First-principles data

| formula | space group | functional | V/N [Å³/atom] |
|---|---|---|---|
| AsClGa₂ | #187 | rev-vdW-DF2 | 25.2 |